| Formula | System | Theory | Remark | Result |
|---|---|---|---|---|
| the reaction CH3C* → CH3* + C* on Hf/N-terminated HfN(100) | - | rev-vdW-DF2 | this method missed its lab check; the program warned about an electronic state | activation barrier from the adsorbed reactant 1.37 eV |
| reaction Zr(CH3NCH2)* → Zr* + CH3NCH2* on Si-terminated ZrSi2(021) (axes c < a < b) | - | rev-vdW-DF2 | this method missed its lab check | activation barrier from the adsorbed reactant 1.11 eV |
| Cl-transfer step from adsorbed MoCl2 to the Mo(110) surface, MoCl2* → MoCl* + Cl* | - | RPBE//rev-vdW-DF2 | - | activation barrier from the adsorbed reactant 0.49 eV |
| CH3NH2(a) → CH2NH2(a) + H(a) on NiAl(110)-Al/Ni | - | rev-vdW-DF2 | this method missed its lab check | activation barrier from the adsorbed reactant 1.41 eV; energy of the transition state relative to the gas-phase reactant 0.33 eV |
| H-transfer step from adsorbed CH3CH2CH2CH3 to the Co(0001) surface, CH3CH2CH2CH3* → CH3CH2CH2CH2* + H* | - | rev-vdW-DF2 | this method missed its lab check | activation barrier from the adsorbed reactant 0.87 eV; energy of the transition state relative to the gas-phase reactant 0.42 eV |
| SiH2OCH(CH3)2(ads) → SiHOCH(CH3)2(ads) + H(ads) on Si-terminated C54-phase TiSi2(111) | - | optB88-vdW//rev-vdW-DF2 | the same calculation in rev-vdW-DF2 missed its lab check | activation barrier from the adsorbed reactant 0.51 eV |
| elementary step MoNCl2* → MoNCl* + Cl* on β-Mo2N(001) (Mo/N termination) | - | rev-vdW-DF2 | this method missed its lab check | activation barrier from the adsorbed reactant 0.43 eV |
| reaction Ru(C6H6)(tmm)* → Ru(cyclo[CCHCHCHCHCH])(tmm)* + H* on Ru(0001) | tmm: trimethylenemethane | RPBE//rev-vdW-DF2 | the reactant is unbound in this method, so this means little | activation barrier from the adsorbed reactant 0.75 eV |
| SiClF2* → SiClF* + F* on the Si-terminated (10-11) surface of hexagonal MoSi2 | - | r²SCAN+rVV10//rev-vdW-DF2 | the same calculation in rev-vdW-DF2 missed its lab check | activation barrier from the adsorbed reactant 0.02 eV |
| the reaction IrF* → Ir* + F* on Ir(211) precovered with 11.0 O per nm² | 1.09 nm² cell | rev-vdW-DF2 | this method missed its lab check on clean surfaces' barriers; the layer rearranges into a higher form than its reference, and a lower one may exist; the barrier may be too high, as the path starts above the reactants' lowest state; the search may have missed a lower arrangement of the layer | activation barrier from the adsorbed reactant 0.49 eV |
| the reaction CH3CH2CH2N(CH3)CH3* → CH3CHCH2N(CH3)CH3* + H* on Ni/Si-terminated NiSi(111) | - | r²SCAN+rVV10//rev-vdW-DF2 | the same calculation in rev-vdW-DF2 missed its lab check | activation barrier from the adsorbed reactant 1.24 eV; energy of the transition state relative to the gas-phase reactant -0.42 eV |
| elementary step SiH3SiH2* + * → SiH3* + SiH2* on Si-terminated NbSi2(10-12) | - | RPBE//rev-vdW-DF2 | the surface itself rearranges; the barrier may be far too high, as the path may not begin at the reactant's lowest pose | activation barrier from the adsorbed reactant 0.87 eV |
| CH2CHCH(a) → CHCHCH(a) + H(a) on IrAl(110)-Al/Ir | - | rev-vdW-DF2 | this method missed its lab check | activation barrier from the adsorbed reactant 0.36 eV |
| Al(CH3CH(CH3)O)(C2H5)* → Al(C2H5)* + CH3CH(CH3)O* on the Al-terminated Al3Ti(110) surface | - | r²SCAN+rVV10//rev-vdW-DF2 | the same calculation in rev-vdW-DF2 missed its lab check; the saddle has no imaginary mode on a rigid slab | activation barrier from the adsorbed reactant 0.57 eV |
| *CH3C(CH2)C(CH2)CH2 → *CH2C(CH2)C(CH2)CH2 + *H on RuAl(100) (Al-terminated) | - | r²SCAN+rVV10//rev-vdW-DF2 | the same calculation in rev-vdW-DF2 missed its lab check; the barrier may be too low, as DFT didn't follow the whole path | activation barrier from the adsorbed reactant 1.08 eV |
| Al(CH3)2ClI(a) → Al(CH3)2I(a) + Cl(a) on Al3Sc(111)-Al/Sc | - | RPBE//rev-vdW-DF2 | - | activation barrier from the adsorbed reactant 0.38 eV |